RPBE predicts that Ag diffusion along the coincidence interface of Cu(111) with Si-terminated 3C-SiC(111) (matched at 13:9 surface cells, rotated by 13.9°, SiC strained by -1.4% and -1.4%) (remark: the same calculation in r2SCAN missed its lab check; an idealized interface) has a migration energy of the Ag–vacancy pair on Cu sites along [-101] of 0.63 eV and a migration energy of the Ag–vacancy pair on Cu sites along [1-21] of 0.63 eV.